Simulation summary

| Compound | Case | Functional | Remark | Result |
|---|---|---|---|---|
| a-Si$_{3}$N$_{4}$ slab terminated by NH$_{2}$ (4.3 nm⁻²) and NH (4.3 nm⁻²) | Mo(CO)6 adsorbed on a full inhibitor layer of 2,2,6,6-tetramethyl-3,5-heptanedione (enol) (bound by Hthd + NH2* → C11H19O2* + NH3; 1.7 per nm²), less one molecule per cell,, 1.16 nm² cell | transition-state theory on ωB97M-V//r2SCAN+rVV10 | not checked against measurements; one patch of a glass that a learned potential made; the reference layer relaxed to a lower form; the slab has a lower form; with estimated vibrations | Arrhenius E$_{a}$ for molecular desorption at 250 °C 0.63 eV; log10(k$_{des}$/s⁻¹) for molecular desorption at 150 °C 8.9; log10(k$_{des}$/s⁻¹) for molecular desorption at 250 °C 10.4; log10(k$_{des}$/s⁻¹) for molecular desorption at 350 °C 11.3 |
| amorphous HfO$_{2}$ with 6.7 OH/nm² | tricarbonyl(trimethylenemethane)ruthenium adsorbed on a full inhibitor layer of (dimethylamino)trimethylsilane (bound by SiMe3(NMe2) + H* → SiC3H9* + C2H7N; 2.5 per nm²), 1.19 nm² cell | transition-state theory on r2SCAN+rVV10 | not checked against measurements; one patch of a glass that a learned potential made; with estimated vibrations | Arrhenius E$_{a}$ for molecular desorption at 250 °C 0.61 eV; log10(ν$_{des}$ / s⁻¹) for desorption of the intact molecule at 250 °C 17.6; log10(k$_{des}$/s⁻¹) for molecular desorption at 150 °C 10.3; log10(k$_{des}$/s⁻¹) for molecular desorption at 250 °C 11.7; log10(k$_{des}$/s⁻¹) for molecular desorption at 350 °C 12.6 |